Calculated properties

With PBE0, we obtain for the C_N–Be_Al center in wurtzite aluminium nitride a trap level E_t − E_v (0/-) of 2.13 eV and a trap level E_t − E_v (-/2-) of 3.28 eV. With r2SCAN+rVV10 with HSE06 band edges, we obtain for the point defect Rh_i in F1 Rh1 S1 in #156 a trap level E_t − E_v (3+/2+) of 0.30 eV, a trap depth E_c − E_t (3+/2+) of 1.75 eV, a trap level E_t − E_v (2+/+) of 0.88 eV, a trap depth E_c − E_t (2+/+) of 1.17 eV, a trap level E_t − E_v (+/0) of 1.29 eV and a trap depth E_c − E_t (+/0) of 0.76 eV.